Sc4PtIr3 (space group I4/mmm); GGA-PBEsol; ΔEf: -1.04 eV/atom
trigonal Cs2LiAlF6 (space group P-3m1); GGA-PBEsol; lowest q = 0 optical phonon frequency ν_opt (minus sign if imaginary): 43.59 cm-1; mean electronic dielectric constant ε∞: 2.217; long-wavelength refractive index n∞ averaged over polarisation directions: 1.489; linear birefringence (e-ray index minus o-ray index): -0.017